Calculated properties

## Ta6W5Cr (Immm)
DFT (r2SCAN) results
electrons per atom (filled shells, Ta 5d): 4.0
band centre from the Fermi level (filled shells, Ta 5d): -2.20 eV
electrons per atom (filled shells, W 5d): 5.0
band centre from the Fermi level (filled shells, W 5d): -2.07 eV
electrons per atom (filled shells, Cr 3d): 5.0
band centre from the Fermi level (filled shells, Cr 3d): -1.98 eV

## CoZnGe₂O₆ (P1̄, No. 2)
r2SCAN+U results
electrons per atom (filled shells, Zn 3d): 9.9
band centre from the valence band top (filled shells, Zn 3d): -4.75 eV
electrons per atom (filled shells, Co 3d): 7.2
band centre from the valence band top (filled shells, Co 3d): -2.23 eV
electrons per atom (filled shells, Ge 4s): 0.5
band centre from the valence band top (filled shells, Ge 4s): -8.30 eV

## MnCaO₂Cl (C2/m, No. 12)
r2SCAN+U results
electrons per atom (filled shells, Mn 3d): 4.9
band centre from the valence band top (filled shells, Mn 3d): -3.31 eV
electrons per atom (filled shells, O 2p): 5.2
band centre from the valence band top (filled shells, O 2p): -2.99 eV
electrons per atom (filled shells, Cl 3p): 5.8
band centre from the valence band top (filled shells, Cl 3p): -2.63 eV

## PtIr₃Sr₂Si₄ (P4̄m2, No. 115)
DFT (r2SCAN) results
electrons per atom (filled shells, Ir 5d): 8.2
band centre from the Fermi level (filled shells, Ir 5d): -3.32 eV
electrons per atom (filled shells, Pt 5d): 9.0
band centre from the Fermi level (filled shells, Pt 5d): -4.59 eV
electrons per atom (filled shells, Si 3p): 2.9
band centre from the Fermi level (filled shells, Si 3p): -4.11 eV

## AgMnLa₂N (P4/mmm, No. 123)
DFT (r2SCAN) results
electrons per atom (filled shells, La 5d): 2.1
band centre from the Fermi level (filled shells, La 5d): -2.01 eV
electrons per atom (filled shells, La 4f): 0.2
band centre from the Fermi level (filled shells, La 4f): -2.04 eV
electrons per atom (filled shells, Mn 3d): 5.4
band centre from the Fermi level (filled shells, Mn 3d): -2.92 eV

## FeZnGeO₄ (P4₁22, No. 91)
r2SCAN+U results
electrons per atom (filled shells, Zn 3d): 9.9
band centre from the valence band top (filled shells, Zn 3d): -6.04 eV
electrons per atom (filled shells, Fe 3d): 6.2
band centre from the valence band top (filled shells, Fe 3d): -3.20 eV
electrons per atom (filled shells, Ge 4s): 0.6
band centre from the valence band top (filled shells, Ge 4s): -9.36 eV

## Sn₃AlAg₁₂ (P4/mmm, No. 123)
DFT (r2SCAN) results
electrons per atom (filled shells, Sn 5p): 3.2
band centre from the Fermi level (filled shells, Sn 5p): -3.34 eV

## Ca2Pd5Zn2Bi (P4/mbm)
DFT (r2SCAN) results
electrons per atom (filled shells, Pd 4d): 9.6
band centre from the Fermi level (filled shells, Pd 4d): -3.15 eV
electrons per atom (filled shells, Zn 3d): 10
band centre from the Fermi level (filled shells, Zn 3d): -7.69 eV
electrons per atom (filled shells, Bi 6s): 1.8
band centre from the Fermi level (filled shells, Bi 6s): -11.24 eV

## Fe₂LaSi₂ (I4/mmm, No. 139)
DFT (r2SCAN) results
electrons per atom (filled shells, La 5d): 2.4
band centre from the Fermi level (filled shells, La 5d): -2.68 eV
electrons per atom (filled shells, La 4f): 0.2
band centre from the Fermi level (filled shells, La 4f): -1.88 eV
electrons per atom (filled shells, Fe 3d): 6.8
band centre from the Fermi level (filled shells, Fe 3d): -2.42 eV

## ZnPtPd₂ (P4/mmm, No. 123)
DFT (r2SCAN) results
electrons per atom (filled shells, Pd 4d): 9.5
band centre from the Fermi level (filled shells, Pd 4d): -2.74 eV
electrons per atom (filled shells, Pt 5d): 9.0
band centre from the Fermi level (filled shells, Pt 5d): -2.67 eV
electrons per atom (filled shells, Zn 3d): 10
band centre from the Fermi level (filled shells, Zn 3d): -7.18 eV

## InIrTi (C2/m, No. 12)
DFT (r2SCAN) results
electrons per atom (filled shells, Ti 3d): 2.8
band centre from the Fermi level (filled shells, Ti 3d): -2.60 eV
electrons per atom (filled shells, Ir 5d): 8.0
band centre from the Fermi level (filled shells, Ir 5d): -3.21 eV
electrons per atom (filled shells, In 5s): 1.2
band centre from the Fermi level (filled shells, In 5s): -5.59 eV

## CaCuScSeS2 (Cmcm)
DFT (r2SCAN) results
electrons per atom (filled shells, Cu 3d): 9.7
band centre from the valence band top (filled shells, Cu 3d): -2.38 eV
electrons per atom (filled shells, Sc 3d): 1.7
electrons per atom (filled shells, Se 4p): 5.0
band centre from the valence band top (filled shells, Se 4p): -3.29 eV
electrons per atom (filled shells, S 3p): 5.0

## Ca₂AsPO₇ (Cm, No. 8)
DFT (r2SCAN) results
electrons per atom (filled shells, O 2p): 5.1
band centre from the valence band top (filled shells, O 2p): -2.32 eV

## VTaBa₂O₆ (I4/mmm, No. 139)
r2SCAN+U results
electrons per atom (filled shells, O 2p): 5.1
band centre from the valence band top (filled shells, O 2p): -3.47 eV

## Nb₂TaSb (P4₂/mmc, No. 131)
DFT (r2SCAN) results
electrons per atom (filled shells, Sb 5p): 3.4
band centre from the Fermi level (filled shells, Sb 5p): -4.36 eV

## Sr2TiPd4Sb3 (P-4m2)
DFT (r2SCAN) results
electrons per atom (filled shells, Sb 5p): 3.9
band centre from the Fermi level (filled shells, Sb 5p): -3.31 eV

## Gd₂CF₂ (P3̄m1, No. 164)
DFT (r2SCAN) results
electrons per atom (filled shells, F 2p): 5.5
band centre from the valence band top (filled shells, F 2p): -6.53 eV

## Al₄IrRh (C2/m, No. 12)
DFT (r2SCAN) results
electrons per atom (filled shells, Rh 4d): 8.4
band centre from the Fermi level (filled shells, Rh 4d): -3.41 eV
electrons per atom (filled shells, Ir 5d): 8.1
band centre from the Fermi level (filled shells, Ir 5d): -3.64 eV
electrons per atom (filled shells, Al 3p): 2.2
band centre from the Fermi level (filled shells, Al 3p): -4.67 eV

## PdAu14Ga (Amm2)
DFT (r2SCAN) results
electrons per atom (filled shells, Ga 4p): 2.3
band centre from the Fermi level (filled shells, Ga 4p): -4.43 eV

## Ga₄Au₃IrCa₂ (P4̄m2, No. 115)
DFT (r2SCAN) results
electrons per atom (filled shells, Ir 5d): 8.2
band centre from the Fermi level (filled shells, Ir 5d): -2.63 eV
electrons per atom (filled shells, Au 5d): 9.6
band centre from the Fermi level (filled shells, Au 5d): -5.41 eV
electrons per atom (filled shells, Ga 4s): 1.3
band centre from the Fermi level (filled shells, Ga 4s): -6.68 eV

## Pd2Ag5Ga (Pbam)
DFT (r2SCAN) results
electrons per atom (filled shells, Pd 4d): 9.4
band centre from the Fermi level (filled shells, Pd 4d): -2.83 eV
electrons per atom (filled shells, Ag 4d): 9.8
band centre from the Fermi level (filled shells, Ag 4d): -4.82 eV
electrons per atom (filled shells, Ga 4s): 1.3
band centre from the Fermi level (filled shells, Ga 4s): -6.74 eV

## In₈Sr₁₉N₇ (Fm3̄m, No. 225)
r2SCAN+rVV10 results
electrons per atom (filled shells, In 5s): 1.4
band centre from the Fermi level (filled shells, In 5s): -5.34 eV
electrons per atom (filled shells, In 5p): 2.8
band centre from the Fermi level (filled shells, In 5p): -1.77 eV
electrons per atom (filled shells, N 2p): 4.8
band centre from the Fermi level (filled shells, N 2p): -1.96 eV

## BaCa2LaRu (P4/mmm)
DFT (r2SCAN) results
electrons per atom (filled shells, Ru 4d): 7.8
band centre from the Fermi level (filled shells, Ru 4d): -1.74 eV

## PdHo₂Ge₆ (Amm2, No. 38)
DFT (r2SCAN) results
electrons per atom (filled shells, Ge 4p): 2.7
band centre from the Fermi level (filled shells, Ge 4p): -3.45 eV

## CuLaPF (P4/nmm, No. 129)
DFT (r2SCAN) results
electrons per atom (filled shells, La 5d): 1.7
band centre from the Fermi level (filled shells, La 5d): -4.45 eV
electrons per atom (filled shells, La 4f): 0.2
band centre from the Fermi level (filled shells, La 4f): -3.24 eV
electrons per atom (filled shells, Cu 3d): 9.7
band centre from the Fermi level (filled shells, Cu 3d): -3.48 eV

## PdSmSb₂ (P4/nmm, No. 129)
DFT (r2SCAN) results
electrons per atom (filled shells, Sm 5d): 2.2
band centre from the Fermi level (filled shells, Sm 5d): -2.57 eV
electrons per atom (filled shells, Pd 4d): 9.4
band centre from the Fermi level (filled shells, Pd 4d): -3.26 eV
electrons per atom (filled shells, Sb 5s): 1.6
band centre from the Fermi level (filled shells, Sb 5s): -9.54 eV

## AuVTi (P4/nmm, No. 129)
DFT (r2SCAN) results
electrons per atom (filled shells, Ti 3d): 2.9
band centre from the Fermi level (filled shells, Ti 3d): -1.80 eV
electrons per atom (filled shells, V 3d): 3.9
band centre from the Fermi level (filled shells, V 3d): -1.52 eV
electrons per atom (filled shells, Au 5d): 9.6
band centre from the Fermi level (filled shells, Au 5d): -5.20 eV

## RbAcHgO3 (P21/m)
DFT (r2SCAN) results
electrons per atom (filled shells, Ac 5f): 0.5
band centre from the valence band top (filled shells, Ac 5f): -1.17 eV
electrons per atom (filled shells, O 2p): 5.0
band centre from the valence band top (filled shells, O 2p): -1.27 eV

## Bi₃BaSb (P1̄, No. 2)
r2SCAN+rVV10 results
electrons per atom (filled shells, Ba 5p): 6.0
band centre from the Fermi level (filled shells, Ba 5p): -14.10 eV
electrons per atom (filled shells, Bi 6s): 1.9
band centre from the Fermi level (filled shells, Bi 6s): -10.87 eV
electrons per atom (filled shells, Bi 6p): 3.3
band centre from the Fermi level (filled shells, Bi 6p): -2.59 eV

## TlAuAg₂Mg₂Sc₂ (P4̄m2, No. 115)
DFT (r2SCAN) results
electrons per atom (filled shells, Tl 6s): 1.6
band centre from the Fermi level (filled shells, Tl 6s): -7.24 eV
electrons per atom (filled shells, Tl 6p): 3.2
band centre from the Fermi level (filled shells, Tl 6p): -2.43 eV

## PtIrFeNb (I4̄m2, No. 119)
DFT (r2SCAN) results
electrons per atom (filled shells, Nb 4d): 4.2
band centre from the Fermi level (filled shells, Nb 4d): -3.20 eV
electrons per atom (filled shells, Fe 3d): 6.6
band centre from the Fermi level (filled shells, Fe 3d): -2.97 eV
electrons per atom (filled shells, Ir 5d): 8.0
band centre from the Fermi level (filled shells, Ir 5d): -3.23 eV

## Ti₁₇O₂₄N₆ (C2, No. 5)
r2SCAN+U results
electrons per atom (filled shells, Ti 3d): 2.0
band centre from the valence band top (filled shells, Ti 3d): -5.35 eV
electrons per atom (filled shells, O 2p): 4.9
band centre from the valence band top (filled shells, O 2p): -5.27 eV
electrons per atom (filled shells, N 2p): 4.2
band centre from the valence band top (filled shells, N 2p): -3.92 eV